[transition-state theory with Eckart tunneling on PW6B95-D3(BJ)//ωB97X-D3(BJ)] gas-phase oxidative addition Ru(C2H5)Cp(CO) + CH4 → RuH(C2H5)(CH3)Cp(CO) (remark: the same calculation in ωB97M-V missed its lab check on rates; a lower saddle may exist; may be far slower at low pressure): log₁₀ of the second-order rate constant (cm³ molecule⁻¹ s⁻¹) in the infinite-pressure limit at 100 °C = -25.0, log₁₀ of the second-order rate constant (cm³ molecule⁻¹ s⁻¹) in the infinite-pressure limit at 200 °C = -22.5, log₁₀ of the second-order rate constant (cm³ molecule⁻¹ s⁻¹) in the infinite-pressure limit at 300 °C = -20.8, log₁₀ of the second-order rate constant (cm³ molecule⁻¹ s⁻¹) in the infinite-pressure limit at 400 °C = -19.6
[DFT (r2SCAN)] cubic Y2O3 in Ia-3, F on O's site, charge -1 (remark: such values missed their lab check, which had only other elements): initial-state Y 3d BE shift vs. the perfect crystal (avg. of 2 atoms, 1.9 Å from defect center) = -0.10 eV, Y 3d EB(defective) − EB(pristine) in the initial-state picture for an atom 3.1 Å from the defect centre = -0.25 eV, Y 3d EB(defective) − EB(pristine) in the initial-state picture for an atom 3.2 Å from the defect centre = -0.10 eV, initial-state Y 3d core-level binding-energy shift relative to the perfect crystal (single atom 3.3 Å from the defect center, lower value of the 2 inequivalent sites at that distance) = -0.39 eV, initial-state Y 3d core-level shift (CLS, binding-energy scale) from pristine bulk for one atom in the shell 3.3 Å from the defect center, higher in value of the shell's 2 site classes = -0.09 eV, Y 3d EB(defective) − EB(pristine) in the initial-state picture for an atom 4.1 Å from the defect centre = -0.34 eV
[scalar-relativistic r²SCAN] single gas-phase pair of neutral Mn and Zn atoms, spin-polarized (unrestricted), lowest state found: Nα − Nβ at R = 0.25 Å = 1, Nα − Nβ at R = 0.3 Å = 1, Nα − Nβ at R = 0.35 Å = 1, Nα − Nβ at R = 0.4 Å = 1, Nα − Nβ at R = 0.45 Å = 1, Nα − Nβ at R = 0.5 Å = 1
[HSE06 on r²SCAN geometries] amorphous oxide with a metal composition of In:Ga:Zn = 2:2:1, O atom (bonded to 2 In and 1 Ga; 2.75 Å from the defect) at interstitial H (charge -1; as H on metal; nearest metals In at 1.9 Å, In at 1.9 Å, Zn at 3.0 Å, Ga at 3.3 Å and In at 3.4 Å) (remark: such values missed their lab check; a learned potential made the glass; usually not the lowest form at this charge): ¹⁷O NMR quadrupolar coupling parameter C_Q = 4.95 MHz
[r²SCAN+rVV10] a-SiO2 terminated by OH at an areal density of 4.1 nm⁻², band of the Si-O stretch of OH bonded to Si (mixed with the motion of the slab's own bonds; the lower in wavenumber of 2 such; one mode per cell) at the reacting site before the step O-H* + SiPh(OMe)3 → O-SiPh(OMe)2* + MeOH, 1.5 nm² supercell (remark: not checked against measurements; one small patch, and a learned potential made the glass; less sure, as it couples to atoms that were held): IIR per cell (E ⊥ surface) = 10 km/mol
[harmonic transition-state theory on r²SCAN+rVV10//rev-vdW-DF2] bond scission in cyclo[C(C(CH2)2)CH(O)CHC(CH2)CHCH]* that forms cyclo[C(C(CH2)2)CH(O)CHC(CH)CHCH]* and an adatom of H on Ru(0001) (remark: the same calculation in rev-vdW-DF2 missed its lab check on barriers): 200 °C forward rate constant, log10(k/s⁻¹) = 4.1, 300 °C forward rate constant, log10(k/s⁻¹) = 5.7, 400 °C forward rate constant, log10(k/s⁻¹) = 6.8, log₁₀(k_−1/s⁻¹), reverse step, per site with θ = 1 for each reacting adsorbate, T = 300 °C = 7.4
[HSE06 ΔSCF on r²SCAN geometries] monoclinic HfO2, Ru replacing Hf, charge -2, atom: O with 3 Hf at 2.06 to 2.11 Å, 2.9 Å from the defect (remark: such values missed their lab check): O 1s BE shift referenced to the same crystallographic site in the pristine host = -1.18 eV, O 1s core-level shift with respect to the site-averaged pristine bulk value = -0.92 eV
[r²SCAN+rVV10] Ge-substituted Pbca Hf0.5Zr0.5O2 (antipolar orthorhombic), Ge/(all cations) = 6.25%, εxx = εyy = +3% referred to the polar phase's (111) plane, this phase's own lowest-energy orientation, one SQS realization, Hf15Zr15Ge2O64: effective coordination number of Ge = 4.9, mean bond length around Ge = 1.900 angstrom, effective coordination number of Hf = 6.7, mean bond length around Hf = 2.149 angstrom, effective coordination number of Zr = 6.7, mean bond length around Zr = 2.161 angstrom
[PBE0-D3(BJ)//ωB97X-D3(BJ)] reaction HfF3(OH)(g) + e⁻ → HfF2(OH)(g) + F⁻(g) (remark: not checked against measurements): Eth (thermochemical, 0 K) = 3.55 eV
[PBE0-D3(BJ) on r²SCAN+rVV10 geometries] hydrogenated amorphous silicon, with 10% H (modelled as H12Si108), one HCl molecule (remark: not checked against measurements; a learned potential made the glass; for the intact gas, which may also react with the glass; may be too low, as a cell with no path isn't counted): gas permeation barrier, taken as the maximum insertion energy along the easiest path through the glass with respect to the free gas (median of 2 supercells) = 2.13 eV, median diffusion activation energy ED (2 cells, maximum along the most favourable pathway through the glass, measured from the most stable site) = 2.07 eV
[r²SCAN+rVV10] bare Co(0001) surface, reaction Cl* + SiMe3* → SiMe3Cl (ligand's removal by a reducing agent's fragment; following SiMe3Cl → SiMe3* + Cl*; the grafted Si is bonded to three Co of the surface), surface cell area 0.84 nm² (remark: not checked against measurements): net reaction energy to the desorbed, separated products = 1.67 eV, energy change of reaction up to the adsorbed products = 1.03 eV, energy of desorption of the gaseous product = 0.64 eV
[rev-vdW-DF2//r²SCAN+rVV10] SiMe3Cl adsorbed on Si0.5Ge0.5(100)-(2×1), with one H on each dimer atom, adsorbed as the whole molecule, 0.82 per square nanometre (remark: not checked against measurements; one random arrangement of the alloy): adsorption energy, defined as E(adsorbate/surface) − E(surface) − E(free adsorbate) = -0.32 eV
[r²SCAN-D4//ωB97X-D3(BJ)] gas-phase dissociative electron attachment e⁻ + Mo(EtCp)(CO)(NO) → Mo(CO)(NO)⁻ + EtCp (remark: not checked against measurements): Eth (thermochemical, 0 K) = 3.05 eV
[HSE06 (partly with r²SCAN force constants) + T-matrix and Boltzmann transport] cubic BAs in F-43m, Ga on B's site, neutral, 1e20 defects/cm³ (remark: the same calculation in r2SCAN missed its lab check): mode-averaged phonon-defect scattering rate at ν = 1.5 THz = 0.26 ns⁻¹, mode-averaged phonon-defect scattering rate at ν = 2 THz = 1.0 ns⁻¹, mode-averaged phonon-defect scattering rate at ν = 3 THz = 20 ns⁻¹, mode-averaged phonon-defect scattering rate at ν = 4 THz = 130 ns⁻¹, mode-averaged phonon-defect scattering rate at ν = 6 THz = 57 ns⁻¹, mode-averaged phonon-defect scattering rate at ν = 8 THz = 29 ns⁻¹
[transition-state theory on rev-vdW-DF2//r²SCAN+rVV10] pristine Cu(111), reaction RuO4 → RuO3* + O* at a full inhibitor layer of 1-hexyne (bound by BuCCH → C6H9* + ½ H2; 6.1 per nm²), cell footprint 1.48 nm², gas pressure set to 10 Pa (remark: not checked against measurements; each molecule is taken to wait as the bound ion; from a constrained structure, not a true saddle; the inhibitors move aside, over an unknown barrier; the rate leaves out the wait in a deeper state, so may be far too fast; the top may be a constrained point on the way into the layer; with estimated vibrations): log kb (base 10, backward reaction, s⁻¹) at 250 °C = -3.7, log10 of the reactive sticking probability at 250 °C = -9.8
[PW6B95-D3(BJ)//ωB97X-D3(BJ)] reactant complex of the gas-phase reaction HN(CH3)2 + Si(NH2)(OSiH3)3 → NH3 + Si(OSiH3)3(N(CH3)2), singlet; second reactant: a molecular model of an amino group on oxide; surface modeled: silicon oxynitride (remark: not checked against measurements): ΔH(298 K) relative to separated reactants = -26.2 kJ mol⁻¹
[RPBE ΔSCF on r²SCAN+rVV10 geometries] bare Al(111) surface, surface Al atom (bonded to 9 Al, and to Mo of the adsorbate; 0.2 Å below the adsorbate-free surface's top heavy atom) beside intact adsorbed MoO2Cl2, adsorbate coverage of 0.91 per nm² (remark: its lab check passed, but had no case like this; partly dissociated, with a bond stretched by over 18%; at best metastable, as a reacted form is lower): Fermi-referenced Al 2p3/2 XPS binding energy calibrated to a single measured peak = 72.22 eV, Al 2p3/2 chemical shift referenced to the substrate's own Al 2p3/2 line = -0.43 eV
[scalar-relativistic CCSD(T)] Cu–Cu pair (neutral atoms, isolated), lowest-energy electronic solution found, vs. two non-interacting atoms (remark: not checked against measurements; less sure, as one determinant describes the pair poorly): interaction energy at a separation of 1.2 Å = 33.05 eV, interaction energy at a separation of 1.3 Å = 19.74 eV
[r²SCAN with half a core hole] amorphous InGaZnO4, O atom (neighbours Ga at 1.95 Å (which has 5 O), Zn at 2.06 Å (4 O), In at 2.12 Å (5 O), In at 2.29 Å (5 O); 1.58 Å from the defect) at an O vacancy (charge +2; the missing O was bonded to 1 In, 1 Ga and 2 Zn; nearest metals Ga at 2.0 Å, Zn at 2.1 Å, Zn at 2.2 Å, In at 2.4 Å and Ga at 3.5 Å), 1 eV broadening, energy scale calibrated to ZnO's measured peak (remark: such values missed their lab check; a learned potential made the glass): O K-edge onset energy (σ = 0.25 Mb) = 531.75 eV, E_centroid (O K-edge XAS, 528–548 eV) = 538.73 eV, energy position of peak 1 of 5 in the O K-edge X-ray absorption near-edge structure = 533.4 eV, absorption peak position E_peak at the O K edge (peak 2 of 5) = 536.1 eV, oxygen K-edge NEXAFS peak position (3rd peak out of 5) = 538.5 eV, O K-edge XANES peak energy (peak 4 of 5) = 541.5 eV
[rev-vdW-DF2] β-Si3N4(0001) covered with NH2 (6.0 nm⁻²) and NH (6.0 nm⁻²), band of the symmetric N-H stretch of weakly hydrogen-bonded NH2 bonded to Si (3 modes per cell) at the reacting site after the step N-H* + SiMe3(NMe2) → N-SiMe2(NMe2)* + CH4, 1.5 nm² supercell (remark: such values missed their lab check in r2SCAN+rVV10; the product may have lower forms): intensity-weighted mean harmonic frequency = 3380 cm-1
[optB88-vdW//rev-vdW-DF2] dissociation of adsorbed AlCl3F into AlCl3* and F* on Al-terminated RuAl(100) (remark: this method puts whole depositions too far uphill): ΔEr (each adsorbed species calculated separately) = 0.34 eV
[rev-vdW-DF2] the reaction Co(iPr-amd)* → Co* + iPr-amd* on Co/Si-terminated CoSi2(110), iPr-amd: N,N'-diisopropylacetamidinate (remark: this method puts whole depositions too far uphill): ΔEr (each adsorbed species calculated separately) = -0.39 eV
[HSE06 on r²SCAN+rVV10 geometries] substrate-free ultrathin film of anatase-type TiO2 (parent space group I41/amd, (101) orientation, 5 cation layers), unpassivated (remark: not checked against measurements; the k-mesh can miss a band edge): electron affinity from the bulk CBM, averaged over both surfaces = 4.80 eV
[DFT (r2SCAN)] Al substituting for Ni at the Σ3 (112)[1-10] symmetric tilt grain boundary in CsCl-type NiAl, substituting for Ni 1.3 Å from the boundary plane, one antisite atom per 0.80 nm² (remark: not checked against measurements): energy of the segregated solute minus that of the solute on a substitutional site in bulk NiAl = -0.50 eV